1. LiEuSb [Pnma, No. 62]: r2SCAN+rVV10 shear modulus 32.3 GPa, Young's modulus 76 GPa
2. AgGaSi$_{2}$P$_{4}$ [Pm, No. 6]: HSEsol formation energy -0.2 eV/atom
3. Th(SeO$_{3}$)$_{2}$ [C2/c, No. 15]: r²SCAN formation energy -2.0 eV/atom
4. TiMnCo$_{4}$Si$_{2}$ [P4/mmm, No. 123]: PBE largest atomic moment 3.01 μB, magnetisation 0.88 T, size of the spin polarisation at Fermi level 100 %, lead of parallel spins over the best other order 18 meV per magnetic atom
5. half-Heusler ZrRhBi: HSE06 calculated band gap 1.4 eV
6. LaYAsTe [P2$_{1}$/m, No. 11]: PBE density 6.09 g/cm³, energy above competing phases -5 meV/atom, cohesive energy 5.04 eV/atom, states at Fermi level 0.45 per eV per atom
7. Sillén-type BaBiO$_{2}$Br [Cmcm, No. 63]: r²SCAN density 6.51 g/cm³, energy above competing phases -70 meV/atom, cohesive energy 4.41 eV/atom
8. TiVSn [P-3m1]: PBE formation energy -0.1 eV/atom